## wurtzite gallium nitride, calcium–iron complex (Ca_Ga–Fe_Ga), charge -1, spin 5/2, about Cs symmetry, nucleus: Ga with 4 N at 1.89 to 1.97 Å, 3.29 Å from the atom with the most spin, mean of 2 alike
DD-PBE0 on HSE06 geometries results
⁶⁹Ga quadrupole coupling constant: -11.3 MHz
∫(ρ↑ − ρ↓) dV over the atom's Voronoi cell: 0.008 electrons